Calculated properties

DFT-r2SCAN run on InBeF₃ in Pnma finished: In 5s orbital occupancy per atom = 1.7, occupied In 5s band center relative to the valence band maximum = -1.69 eV, In 5p orbital occupancy per atom = 0.5, occupied In 5p band center relative to the valence band maximum = -4.20 eV, F 2p orbital occupancy per atom = 5.6, occupied F 2p band center relative to the valence band maximum = -4.64 eV